rhombohedral La2Ni4Zn3 [R-3m, #166] was studied in DFT-PBE, where its total magnetic moment per atom equals 0.00 μB/atom. Within r2SCAN+rVV10, monoclinic EuGdAgS3 [C2/m, #12] (remark: the magnetic order is undecided) is found to have a total magnetic moment per atom of 2.33 μB/atom. Within DFT-PBE, LaPd2Al3 [P6/mmm] is found to have a total magnetic moment per atom of 0.00 μB/atom. Within DFT (r2SCAN), orthorhombic ordered TiNb2Hg0.5Zn0.5 [Pmmm, #47] is found to have a total magnetic moment per atom of 0.00 μB/atom.